Simulation summary

Task: estimate the MACE-MPA-0 (machine-learned potential) result for Sb replacing Se (Sb_Se) in rocksalt lead(II) selenide (#225) (1/16 substitution).
Answer: substitutional energy 1.73 eV

Q: What does PBE+D3(BJ) give for Sb replacing S (Sb_S) (site 1 of 3) in ordered W0.5Mo0.5S1.5Te0.5 (#187) (1/18 substitution)?
A: The substitutional energy is 2.45 eV.

Q: What does DFT (PBEsol) give for Cl substituting for O (next to 2 Cd and 4 Mg) in Mg2CdZnO4 (P4/mmm) (1 in 16)?
A: The substitutional energy is 3.94 eV.

Q: What does DFT (PBEsol) give for Zn replacing Ga (Zn_Ga) in ordered Al1.5Ga0.5O3 (#146) (1/4 substitution)?
A: The substitutional energy is 3.07 eV.

Task: estimate the DFT (PBEsol) result for Ga replacing Ge (Ga_Ge) in ordered TiSi0.5Ge0.5 (#10) ((001) biaxial strain ε∥ = +1.5% (ordered-cell indexing), 1 of 6 sublattice sites).
Answer: substitutional energy 0.00 eV

Task: estimate the DFT (LDA) result for As replacing Se (As_Se) (site 3 of 3) in ordered TiSe1.5Te0.5 (#156) (1/12 substitution).
Answer: substitutional energy 1.46 eV

Q: What does DFT (r2SCAN) give for Cl replacing O (Cl_O) in delafossite PdCoO2 (1/14 substitution) (remark: doubtful: it includes the strain energy of another functional's geometry)?
A: The substitutional energy is 3.35 eV.

Task: estimate the optB88-vdW result for Cd replacing vanadium (Cd_V) in Sc2VN3 (#164) (1/4 substitution) (remark: doubtful: it includes the strain energy of another functional's geometry).
Answer: substitutional energy 4.62 eV